DFT results

According to r2SCAN, TiRhIrCu (space group Pmmm, No. 47) has a Ti-site V_zz of 1.53 ×10²¹ V/m², a Ti quadrupolar asymmetry parameter η_Q of 0.91, a Ti quadrupolar coupling constant C_Q (absolute value) of 9.11 MHz, a highest Ti NQR frequency of 1.78 MHz, a Rh-site V_zz of -6.62 ×10²¹ V/m² and a Rh quadrupolar asymmetry parameter η_Q of 0.44.
At the r2SCAN level, Rb2PtUO6 (space group Fm-3m, No. 225) shows an electron effective mass m_n* (density of states) of 43 mₑ, a 300 K effective density of conduction-band states N_C of 7.2e+21 cm^-3, a ΔE to next CB of 0.24 eV, a hole mass of 1.3 mₑ, a DOS effective mass m*_DOS (holes) of 7.9 mₑ and a VB effective density of states at 300 K of 5.6e+20 cm^-3.
According to r2SCAN, Cu3Au3Zn2 (space group Immm, No. 71) has a Zn-site V_zz of -1.95 ×10²¹ V/m², a Zn quadrupolar asymmetry parameter η_Q of 0.12, a Zn quadrupolar coupling constant C_Q (absolute value) of 5.75 MHz and a highest Zn NQR frequency of 1.72 MHz.
According to r2SCAN, Lu2Zr2O7 (space group C2/m, No. 12) (remark: elastically unstable) has a second-order elastic constant C11 of 285 GPa, a second-order elastic constant C12 of 102 GPa, a second-order elastic constant C13 of 100 GPa, a second-order elastic constant C22 of 124 GPa, a second-order elastic constant C23 of 75.0 GPa and a second-order elastic constant C33 of 178 GPa.
According to r2SCAN, ordered CaSe0.5S0.5 (space group P4/mmm, No. 123) has an avg. Bader charge (Ca) of 1.51 e, an avg. Bader charge (Se) of -1.49 e and an avg. Bader charge (S) of -1.54 e.
According to r2SCAN, Sc3PdGaAl2Ge2 (space group Amm2, No. 38) has an avg. Bader charge (Sc) of 1.50 e, an avg. Bader charge (Pd) of -2.68 e, an avg. Bader charge (Ga) of -0.28 e, an avg. Bader charge (Al) of 1.37 e and an avg. Bader charge (Ge) of -2.14 e.
At the r2SCAN level, Sr2Rh5Ga4 (space group Fmmm) shows a partial DOS of Sr 4d states at E_F per eV and Sr atom of 0.19, a partial DOS of Rh 4d states at E_F per eV and Rh atom of 0.54, a partial DOS of Ga 4s states at E_F per eV and Ga atom of 0.042 and a partial DOS of Ga 4p states at E_F per eV and Ga atom of 0.38.
According to r2SCAN, Ni8SbP2 (space group C2/m, No. 12) has a Drude plasma energy ħΩ_p of 3.64 eV, an RMS Fermi velocity of 3.65 ×10⁵ m/s, a ρ_0 × λ of 14.1 ×10⁻¹⁶ Ω m², a minimum plasma frequency of 2.81 eV, a plasma frequency along the direction where it is highest of 4.15 eV and a resistivity–mean free path product along the best axis of 11.1 ×10⁻¹⁶ Ω m².
At the r2SCAN level, Ag5Al4 (space group I4/mmm) shows an Im ε_inter at ħω = 0.5 eV of 109, an Im ε_inter at ħω = 0.75 eV of 83, an Im ε_inter at ħω = 1 eV of 52, an Im ε_inter at ħω = 1.25 eV of 40, an Im ε_inter at ħω = 1.5 eV of 30 and an Im ε_inter at ħω = 2 eV of 16.
According to r2SCAN+rVV10, Ba5YTe6 (space group C2/m, No. 12) has a Drude plasma energy ħΩ_p of 2.17 eV, an RMS Fermi velocity of 5.27 ×10⁵ m/s, a ρ_0 × λ of 56.6 ×10⁻¹⁶ Ω m², a minimum plasma frequency of 1.99 eV, a plasma frequency along the direction where it is highest of 2.44 eV and a resistivity–mean free path product along the best axis of 45.7 ×10⁻¹⁶ Ω m².
According to r2SCAN+rVV10, BiCu2Se3 (space group C2/m) has a width of the hyperbolic frequency range of 0.00 eV and a mean imaginary part of the interband dielectric function from 800 to 2500 nm of 6.5.
At the r2SCAN level, Cs2BO3 (space group P6_3/mmc, No. 194) shows a magnetization of 0.086 T.
According to r2SCAN, Pd9InSn2 (space group P4/mmm, No. 123) (remark: metallic, and in good metals electrons carry most of the heat) has a bulk-to-shear modulus ratio of 3.45, a longitudinal sound velocity of 4.49 km/s, a transverse speed of sound of 2.05 km/s, a v_m of 2.31 km/s, a T_Debye of 273 K and a minimal lattice thermal conductivity (k_min) of 0.75 W m⁻¹ K⁻¹.
According to r2SCAN+rVV10, Ni(IO3)2·2H2O (space group Pbca, No. 61) has a bulk-to-shear modulus ratio of 1.70, a longitudinal sound velocity of 3.51 km/s, a transverse speed of sound of 2.01 km/s, a v_m of 2.24 km/s, a T_Debye of 293 K and a minimal lattice thermal conductivity (k_min) of 0.81 W m⁻¹ K⁻¹.
At the r2SCAN level, Sc3Pd12Bi (space group P4/mmm) shows a n(Bi 6p) per atom summed over filled states of 2.9 and an occupied Bi 6p band center relative to the Fermi level of -4.67 eV.
At the r2SCAN level, LaScRuGe2 (space group I-4m2, No. 119) shows a Sc quadrupolar coupling constant C_Q (absolute value) of 7.35 MHz, a highest Sc NQR frequency of 1.57 MHz, a Ru-site V_zz of 0.06 ×10²¹ V/m², a Ru quadrupolar asymmetry parameter η_Q of 0.00, a Ru quadrupolar coupling constant C_Q (absolute value) of 0.658 MHz and a highest Ru NQR frequency of 0.197 MHz.